Calculations on the hexagonal CaYPd$_4$Al$_2$ (11$\bar{2}$0) surface [No. 187] (10.8-Å-thick slab) with HSE12s yield a calculated electronic band gap of 0.00 eV.